Simulation summary

| compound | space group | case | theory | remark | electronic density of states near the Fermi level (within about 0.4 eV) [states/eV per atom] |
|---|---|---|---|---|---|
| InGaAsSb | R3m | Mg-for-In substitution, 1 of 7 replaced | GGA-PBE | doubtful | 0.156 |
| TaNbS2Se2 | P3m1 | - | SCAN | doubtful | 0.638 |
| PdNiGeSi | Pmc21 | - | r²SCAN | - | 0.269 |
| GeSi4C | P3m1 | neutral Si antisite on the C site, periodic cell with 24 atoms | GGA-PBE | - | 0.102 |
| CsLaSi4 | C222_1 | K-for-Cs substitution, doped with 25% potassium | DFT-LDA | - | 0.314 |
| Ti2Ta3Nb2C7 | R3m | B-for-C substitution (site 3 of 7), doped with 14.3% boron | GGA-PBEsol | - | 0.313 |
| TaP | P-6m2 | - | GGA-PBE | - | 0.186 |
| Nb3RuN4 | P3m1 | Sn-for-Nb substitution (site 1 of 3), 8.33% Sn-doped, under -0.75% (0001) epitaxial strain | GGA-PBEsol | - | 0.415 |